Calculated properties

Q: What does DD-RSH-CAM give for carbon at an interstitial site (Cᵢ) in ordered ZnSe₀.₂₅S₀.₇₅ [#215] (an ordered alloy)?
A: The d_min(C–S), q = +4 is 1.70 Å, the d_min(C–S), q = +3 is 1.74 Å, the d_min(C–S), q = +2 is 1.51 Å, the d_min(C–S), q = +1 is 1.58 Å, the d_min(C–S), q = 0 is 1.65 Å and the d_min(C–S), q = -1 is 1.73 Å.

Task: estimate the DD-RSH-CAM result for a carbon-on-zinc substitution (C_Zn) in zinc-blende ZnS [#216].
Answer: d_min(C–S), q = +2 1.72 Å, off-center displacement of C (charge state +2) 0.65 Å, d_min(C–S), q = +1 1.78 Å, off-center displacement of C (charge state +1) 0.60 Å, d_min(C–S), q = -1 1.73 Å and off-center displacement of C (charge state -1) 1.65 Å